Y3PdPt2Sn3 [P-62m, No. 189]
functional: r2SCAN
ε2^inter(0.5 eV): 9.9
ε2^inter(0.75 eV): 14
ε2^inter(1 eV): 33
ε2^inter(1.25 eV): 28
ε2^inter(1.5 eV): 29
ε2^inter(2 eV): 24

Fe5Co4 [I4/mmm, No. 139]
functional: r2SCAN
ε2^inter(0.5 eV): 27
ε2^inter(0.75 eV): 23
ε2^inter(1 eV): 20
ε2^inter(1.25 eV): 16
ε2^inter(1.5 eV): 16
ε2^inter(2 eV): 17

ScTi2Pd9 [P4/mmm, No. 123]
functional: r2SCAN
ε2^inter(0.5 eV): 2.9
ε2^inter(0.75 eV): 3.2
ε2^inter(1 eV): 14
ε2^inter(1.25 eV): 33
ε2^inter(1.5 eV): 44
ε2^inter(2 eV): 45

Ba2PtGe3 [Fmmm, No. 69]
functional: r2SCAN
ε2^inter(3 eV): 9.5
ε2^inter(5 eV): 6.8

BaRhAgSb2 [P4/nmm]
functional: r2SCAN+rVV10
ε2^inter(0.5 eV): 35
ε2^inter(0.75 eV): 30
ε2^inter(1 eV): 21
ε2^inter(1.25 eV): 13
ε2^inter(1.5 eV): 11
ε2^inter(2 eV): 7.5

Ba4Pd3Si [Pmm2, No. 25]
functional: r2SCAN
ε2^inter(3 eV): 11
ε2^inter(5 eV): 4.1

CoNi [I41/amd]
functional: r2SCAN
ε2^inter(0.5 eV): 48
ε2^inter(0.75 eV): 32
ε2^inter(1 eV): 36
ε2^inter(1.25 eV): 30
ε2^inter(1.5 eV): 27
ε2^inter(2 eV): 23

LaNi6Ga6 [Immm, No. 71]
functional: r2SCAN
ε2^inter(3 eV): 13
ε2^inter(5 eV): 10

Ni2PtZn4 [I4/mmm, No. 139]
functional: r2SCAN
ε2^inter(3 eV): 7.5
ε2^inter(5 eV): 7.5

Rh2CrSn [P4/mmm, No. 123]
functional: r2SCAN
ε2^inter(3 eV): 14
ε2^inter(5 eV): 12

CuZnAl [Imm2, No. 44]
functional: r2SCAN
ε2^inter(3 eV): 15
ε2^inter(5 eV): 5.5

CaIrBi2 [P4/nmm]
functional: r2SCAN+rVV10
ε2^inter(0.5 eV): 50
ε2^inter(0.75 eV): 35
ε2^inter(1 eV): 32
ε2^inter(1.25 eV): 23
ε2^inter(1.5 eV): 17
ε2^inter(2 eV): 19

A15 Nb3In
functional: r2SCAN
ε2^inter(0.5 eV): 117
ε2^inter(0.75 eV): 47
ε2^inter(1 eV): 21
ε2^inter(1.25 eV): 31
ε2^inter(1.5 eV): 33
ε2^inter(2 eV): 25

ordered Ba0.5Ca0.5AuP [P-3m1, No. 164]
functional: r2SCAN
ε2^inter(0.5 eV): 14
ε2^inter(0.75 eV): 12
ε2^inter(1 eV): 7.0
ε2^inter(1.25 eV): 5.8
ε2^inter(1.5 eV): 8.1
ε2^inter(2 eV): 11

LaMgPdSn2 [I-4m2]
functional: r2SCAN
ε2^inter(3 eV): 11
ε2^inter(5 eV): 9.1

Ca3Pd7In2 [R-3m, No. 166]
functional: r2SCAN
ε2^inter(0.5 eV): 82
ε2^inter(0.75 eV): 55
ε2^inter(1 eV): 39
ε2^inter(1.25 eV): 27
ε2^inter(1.5 eV): 19
ε2^inter(2 eV): 16